| Crystal | Functional | Remark | Result |
|---|---|---|---|
| SiH(CH3)3* fragmentation step giving SiH(CH3)2* + CH3* on an Ru(0001) slab | r2SCAN+rVV10//rev-vdW-DF2 | the same calculation in rev-vdW-DF2 missed its lab check; it probably has a faster way to split | ETS − EIS, with the adsorbed reactant as initial state 0.55 eV; ETS − E(gas-phase reactant) -0.03 eV |
| cyclo[C(CH3)CH2CH2CHCHCH]* → cyclo[C(CH3)CH2CHCHCHCH]* + H* on Mo(110) | optB88-vdW//rev-vdW-DF2 | the same calculation in rev-vdW-DF2 missed its lab check | ETS − EIS, with the adsorbed reactant as initial state 0.25 eV; ETS − E(gas-phase reactant) -2.17 eV |
| SiF4(a) → SiF3(a) + F(a) on the Si-terminated (10-12) face of NbSi2 | rev-vdW-DF2 | this method missed its lab check | ETS − EIS, with the adsorbed reactant as initial state 0.64 eV; ETS − E(gas-phase reactant) 0.42 eV |
| the reaction CHCHCHCCHCHO* → CHCHCHCCHCO* + H* on Ir(111) | r2SCAN+rVV10//rev-vdW-DF2 | the same calculation in rev-vdW-DF2 missed its lab check | ETS − EIS, with the adsorbed reactant as initial state 0.25 eV |
| the reaction N2O* → N2* + O* on Rh(111) | rev-vdW-DF2 | this method missed its lab check | ETS − EIS, with the adsorbed reactant as initial state 0.21 eV; ETS − E(gas-phase reactant) -0.39 eV |
| the reaction SiO* → O* + Si* on Si-terminated C54-TiSi2(111) | optB88-vdW//rev-vdW-DF2 | the same calculation in rev-vdW-DF2 missed its lab check | ETS − EIS, with the adsorbed reactant as initial state 0.38 eV; ETS − E(gas-phase reactant) -1.84 eV |
| AlHCl(a) → AlH(a) + Cl(a) on the Al-terminated (110) face of Al3Ti | rev-vdW-DF2 | this method missed its lab check | ETS − EIS, with the adsorbed reactant as initial state 0.30 eV |
| decomposition of adsorbed AlH(CH3)2 to adsorbed AlH(CH3) and adsorbed CH3 on Al/Rh-terminated RhAl(110) | RPBE//rev-vdW-DF2 | a bond is so stretched that an adsorbate may be little more than its pieces; only an estimate, as no saddle converged | ETS − EIS, with the adsorbed reactant as initial state 0.38 eV |